Calculated properties

r²SCAN+rVV10 run on bare Ir(111), band of the bend of IrH bonded to 9 Ir (the lower in wavenumber of 2 such; 3 modes per cell) at the reacting site after the step H2 → H* + H* (H2 dissociates at a bond to H), 1.0 nm² cell (remark: such values missed their lab check in r2SCAN+rVV10; the product may have lower forms) finished: ω_harm (intensity-weighted mean) = 400 cm⁻¹, harmonic wavenumber with deuterium substituted for hydrogen = 284 cm⁻¹